{"compound": "Cu2TlSe2", "space_group": "I4/mmm", "system": "+3% uniaxial strain along [100], other dimensions held", "method": "DFT-PBEsol", "DOS within ~0.2 eV of EF [states/eV per atom]": 0.479, "elastic strain energy [meV per atom]": 3.896, "uniaxial stress (+ tensile, − compressive) [GPa]": 2.240}
{"compound": "Cd3SeTe2", "space_group": "No. 164", "system": "pressure: 1 GPa", "method": "optB86b-vdW", "DOS within ~0.2 eV of EF [states/eV per atom]": 0.342}